| formula | symmetry | case | theory | remark | result |
|---|---|---|---|---|---|
| Pt5Cu3 | R-3m | - | SevenNet-0 (machine-learned potential) | - | G_VRH 49.22 GPa; Young's modulus E in the Hill approximation 136.7 GPa; second-order elastic constant C11 287.4 GPa; second-order elastic constant C12 178.2 GPa; second-order elastic constant C13 154.3 GPa; second-order elastic constant C33 285.4 GPa |
| ScTi₂Ir₉ | P4/mmm | point defect Ti_Sc⁰, 48-atom cell, μ_i = μ_i(pure element) | PBEsol | - | defect formation energy -0.57 eV |
| LaYBiSc3O9 | Cm | - | HSE06 | - | calculated electronic band gap 4.37 eV |
| Mg₂LaSi₂ | I4/mmm | point defect As_Si, dopant: As, 10% | PBEsol | - | density of states within about 0.4 eV of the Fermi energy 0.418 states/eV per atom |
| Sc₂Pt₂In | P4/mbm | - | BEEF-vdW | doubtful: it includes the strain energy of another functional's geometry | E_form -1.00 eV atom⁻¹ |
| Au2AgZn | P4/mmm | - | HSE06 | doubtful: it includes the strain energy of another functional's geometry | E_form -0.17 eV atom⁻¹ |
| B1 neptunium monotelluride | - | point defect Br_Te, 1/16 substitution | r²SCAN | - | density of states within about 0.4 eV of the Fermi energy 1.405 states/eV per atom; spin polarisation in the vicinity of the Fermi level 72.05 %; net μ_spin per cell 71.74 μ_B; maximum site-projected spin moment 4.224 μ_B |
| K₂TlAsCl₆ | R3 | - | LDA | - | calculated width of the largest electronic gap close to E_F 2.120 eV; calculated HOMO-LUMO gap 2.120 eV |
| Au₂SiO₃ | Cc | - | GW (G₀W₀@PBEsol) | - | E_onset (α = 10 μm⁻¹) 3.908 eV; spectral reflectance at 589 nm 14.96 %; real refractive index (589 nm) 2.261; extinction coefficient at 589 nm 0.000; real refractive index (193 nm) 2.007; extinction coefficient at 193 nm 1.009 |
| Ba₃CrN₃ (0001) | P6₃/m | 10.8 Å slab | PBEsol | - | calculated lowest direct bandgap 0.299 eV |
| Zn₈S₅Se₃ | Pmm2 | point defect Al_Zn (site 4 of 5), 1/16 substitution | r²SCAN | - | energy of substitution 1.33 eV |
| cubic perovskite strontium metasilicate | - | point defect H_O, 1/24 substitution | r²SCAN | - | unit cell dimension a 3.678 angstrom; average distance from the dopant site to its 2 nearest neighbors 1.953 angstrom; atomic volume change ΔΩ/Ω_0 1.656 % |
| InAl₃As₂Sb₂ (11-20) | P3m1 | 10.6 Å slab | r²SCAN | - | CBM depth below vacuum 3.83 eV |
| MgYAu2 | P63/mmc | - | AM05 | - | density of states within about 0.4 eV of the Fermi energy 0.539 states/eV per atom |
| YCoGe | P4/nmm | - | HISS | - | density of states within about 0.4 eV of the Fermi energy 0.275 states/eV per atom |
| Y₅PtAu₄ (101) | P4/mmm | 10.4 Å slab | HSE06 | - | density of states within about 0.2 eV of the Fermi energy 0.526 states/eV per atom |
| Ba₂Ga₃Si (11-20) | P-6m2 | 8.6 Å slab | SevenNet-l3i5 (machine-learned potential) | - | surface energy per unit area 0.53 J/m^2 |
| GaAl3P2As2 | P3m1 | neutral Al-on-P antisite (next to 4 Al), 32-atom cell, from the pure elements | PET-OMat-S (machine-learned potential) | - | defect formation energy 3.82 eV |
| La₃TiBi₅ | P6₃/mcm | - | r2SCAN+SOC | doubtful | density of states within about 0.4 eV of the Fermi energy 0.358 states/eV per atom |
| Ru₂IrO₆ (10-10) | P-3m1 | 11.9 Å slab | r²SCAN | - | surface energy per unit area 1.59 J/m^2 |
| RhTe₆Br₃ | R-3c | point defect I_Br, 1/12 substitution | r2SCAN+rVV10 | doubtful: it includes the strain energy of another functional's geometry | energy of substitution 0.32 eV |
| Nb₂W₂S₃Se₅ | Pm | point defect v_Se⁰ (site 3 of 5), 24-atom cell, μ_i = μ_i(pure element) | r2SCAN+D3(BJ) | - | defect formation energy 3.42 eV |
| MnCo2Al | Fm-3m | Pb substituting for Mn, 25% Pb | r²SCAN | - | density of states within about 0.4 eV of the Fermi energy 0.689 states/eV per atom; spin polarisation in the vicinity of the Fermi level 5.38 %; net μ_spin per cell 15.13 μ_B; maximum site-projected spin moment 3.236 μ_B |
| SiGeO4 | Cmmm | (010) surface, 9.2 Å film | PBEsol+D3(BJ) | - | calculated lowest direct bandgap 1.949 eV |
| MoCr | - | thin film exposing the (010) face, approximately 11 Å thick, {110} in cubic notation | LDA (VWN) | - | density of states within about 0.2 eV of the Fermi energy 0.968 states/eV per atom |
| Mg₂Ga₅ | I4/mmm | point defect Cu_Mg, 1/12 substitution | r2SCAN+SOC | doubtful: it includes the strain energy of another functional's geometry | energy of substitution 0.96 eV |
| MgZr₂Pt₂ | P4/mbm | point defect v_Pt⁰, 30-atom cell, μ_i = μ_i(pure element) | r2SCAN+SOC | doubtful: it includes the strain energy of another functional's geometry | defect formation energy 2.90 eV |
| CaPdNi₂ | R-3m | point defect v_Pd⁰ (6-fold site), 36-atom cell, μ_i = μ_i(pure element) | MACE-MPA-0 (machine-learned potential) | - | defect formation energy 2.06 eV |
| Sn₂PtSe₆ | P-31m | - | B3LYP | - | calculated width of the largest electronic gap close to E_F 1.950 eV; calculated HOMO-LUMO gap 1.950 eV |
| BaCaGa | P4/nmm | - | PBEsol | - | minimum optical phonon frequency ω_min at the Γ point (imaginary modes negative) 51.83 cm-1 |
| Mg2ScBiO6 | R3 | - | HSE06 | doubtful | calculated width of the largest electronic gap close to E_F 3.555 eV |
| Sr₅Cu₂O₈ | I4/mmm | point defect v_Sr⁰ (site 1 of 2), supercell of 45 atoms | PBEsol | doubtful: the moment doesn't fit the electron count, so bands are partly filled on this k-mesh | net μ_spin per cell 1.724 μ_B; maximum site-projected spin moment 0.080 μ_B |